Calculated properties

optB88-vdW gives Sr2NiPdSe4 (C2/m) (remark: doubtful: it includes the strain energy of another functional's geometry) an E_mix (ref. SrPdSe2 and SrNiSe2, both Cmcm) of 3.116 meV atom⁻¹.